CuGaScZr (space group No. 216) by DFT (r2SCAN) -> spectral reflectance R(λ) at 450 nm 45 %, spectral reflectance R(λ) at 550 nm 45 %, spectral reflectance R(λ) at 633 nm 51 %, spectral reflectance R(λ) at 650 nm 52 %
InSiZr4 (space group No. 124) by DFT (r2SCAN) -> d_NN(In–In) 2.77 Å, d_NN(Si–Si) 2.77 Å, distance between the nearest zirconium and silicon atoms 2.82 Å
IO7Sr3 (space group No. 8) by hybrid DFT (HSE06) -> calculated direct band gap 2.93 eV, calculated energy gap including spin-orbit interaction 2.90 eV
Pd3In2Sb (space group Cmcm) by DFT (r2SCAN) -> distance between the nearest palladium and antimony atoms 2.67 Å, distance between the nearest palladium and indium atoms 2.75 Å